| Crystal | Space group | Theory | Shear modulus [GPa] | Young's modulus [GPa] |
|---|---|---|---|---|
| CuPSe$_{2}$SiZn | No. 122 | r2SCAN+rVV10 | 38 | 98 |
| InGe5N7 | F-43m | r2SCAN | 103 | 259 |
| Al$_{4}$CoNi$_{3}$ | No. 229 | r2SCAN | 97 | 246 |
| AlCu$_{3}$Ga$_{4}$N$_{4}$V$_{12}$ | No. 146 | PBEsol | 139 | 345 |
| MnO$_{7}$P$_{2}$ | No. 205 | r2SCAN+U | 54 | 137 |
| CuF$_{4}$Fe$_{2}$O$_{2}$ | No. 136 | r2SCAN+U | 52 | 139 |
| scandium orthovanadate | No. 14 | r2SCAN | 42 | 110 |
| Fe6BeGa | P4/mmm | PBEsol | 68 | 181 |
| PrAuSbAs | P4/nmm | r2SCAN | 37 | 96 |
| O$_{6}$RhScTi | No. 149 | r2SCAN+U | 84 | 218 |
| AlFeSi | No. 43 | r2SCAN | 81 | 211 |
| Ba$_{4}$Be$_{4}$Si$_{19}$ | No. 218 | r2SCAN | 62 | 147 |
| BiO$_{4}$Y | No. 14 | r2SCAN | 78.4 | 202 |
| tantalum monoarsenide | No. 109 | r2SCAN | 104 | 264 |
| FePd$_{2}$Ru | No. 139 | r2SCAN | 80 | 211 |
| Cu$_{2}$NiO$_{6}$Si | No. 146 | r2SCAN+U | 83 | 221 |
| cobalt sesquioxide | No. 167 | r2SCAN | 169.8 | 424 |
| Cu5Al3Cr2O10 | C2/m | r2SCAN+U | 71 | 188 |
| Mg6CoRu3 | R32 | r2SCAN | 46 | 120 |
| In$_{2}$PbS$_{4}$ | No. 63 | r2SCAN | 29 | 77 |
| nickel disilicide | No. 225 | r2SCAN | 58 | 156 |
| N$_{2}$SSr$_{2}$ | No. 131 | r2SCAN | 36 | 90 |
| BaO$_{6}$Si$_{2}$V | No. 87 | r2SCAN+U | 22 | 59 |
| CdSb$_{4}$Se$_{4}$ | No. 164 | r2SCAN+rVV10 | 19 | 48 |